* bare (001) surface of C54-TiSi2, surface Ti atom (bonded to 8 Si, and to Cl of the adsorbate; 0.1 Å above the adsorbate-free surface's top heavy atom; one of 2 alike) beside reacted MoOCl4 (split into Cl2Mo (on Si and Ti), O (on Si and Ti) and 2 × Cl (on Ti)), surface coverage 0.64 nm⁻²: r2SCAN on r2SCAN+rVV10 geometries (remark: the thin slab distorts; the surface is metastable, as it has a lower form; other products may be lower) Bader charge on Ti in the ground state 1.39 e, Bader charge of Ti with the core hole (hole charge included) 0.99 e
* hydroxylated anatase TiO2(001) surface (4.7 terminal OH/nm²), surface Ti atom (bonded to 5 O, and to F of the adsorbate; 1.7 Å below the adsorbate-free surface's top heavy atom; Ti-O 1.75 to 2.14 Å, Ti-adsorbate F 2.03 Å) beside intact adsorbed MoF6, surface coverage 0.78 nm⁻²: r2SCAN on r2SCAN+rVV10 geometries (remark: the real surface's full reconstruction is left out; at best metastable, as a reacted form is lower) Bader charge on Ti in the ground state 2.32 e, Bader charge of Ti with the core hole (hole charge included) 2.13 e
* pristine MgO(100), Ti atom (in Cl3Ti; bonded to 3 Cl, and to 2 O of the surface) of the adsorbed product of the step TiCl4 → TiCl3* + Cl*, surface coverage 0.71 nm⁻²: r2SCAN on r2SCAN+rVV10 geometries (remark: the product may have lower forms) Bader charge on Ti in the ground state 2.06 e